{"formula": "hexagonal Br9 Cs3 V2", "sg": "P6₃/mmc", "xc": "r2SCAN+U+rVV10", "mean electron effective mass [m_e]": 2.10}
{"formula": "monoclinic Ca1 La8 Rh4", "sg": "C2/m", "xc": "DFT-r2SCAN", "resistivity times mean free path along worst axis [×10⁻¹⁶ Ω m²]": 45.5}
{"formula": "orthorhombic B6 Ti5", "sg": "Cmmm", "xc": "DFT-r2SCAN", "mean Bader basin volume (Ti) [Å³]": 9.4, "mean Bader basin volume (B) [Å³]": 10.5}
{"formula": "YIn3Te4", "sg": "R-3m", "xc": "r2SCAN+rVV10", "field gradient Vzz (Y) [×10²¹ V/m²]": -0.41, "field gradient's asymmetry (Y)": 0.00}